First-principles data

We ran r2SCAN meta-GGA on a (113) slab of C₃Mn₃V₂ in C2/m, monoclinic and found that its surface energy per unit area is 1.37 J m⁻². We ran r2SCAN meta-GGA on a (100) slab of B₂Be₃Si in P4₂/nmc, tetragonal and found that its surface energy per unit area is 1.86 J m⁻². We ran r2SCAN meta-GGA on a (310) slab of beta-W-type InNb₃ and found that its surface energy per unit area is 2.03 J m⁻². When a (201) slab of Ag₂K₈MoS₈ in Cc, monoclinic is calculated with r2SCAN meta-GGA, the surface energy per unit area is 0.22 J m⁻². We ran r2SCAN meta-GGA on the (101) surface of SrLaTiMoO6 in Pmmm (remark: perhaps lowered by a distortion) and found that its surface energy per unit area is 1.41 J m⁻². We ran r2SCAN meta-GGA on a (011̄1) slab of FeIrMn₂ in P3₁21, trigonal and found that its surface energy per unit area is 2.21 J m⁻². We ran GGA-PBEsol on a (101̄1) slab of N₄Ta₂Zr₃ in P6₃/mmc, hexagonal and found that its surface energy per unit area is 2.40 J m⁻². When a (211) slab of Mn₇Pd₉ in I4/mmm, tetragonal is calculated with r2SCAN meta-GGA, the surface energy per unit area is 1.81 J m⁻².